First-principles data

compound & symmetry & system & functional & mean atomic volume [Å^3/atom] \\
\hline
tetragonal AlMo$_{2}$O$_{6}$ & P4$_{2}$/mnm, No. 136 & without spin polarization & r²SCAN & 10 \\
rhombohedral CdGaPS & R3m, No. 160 & - & r²SCAN & 22 \\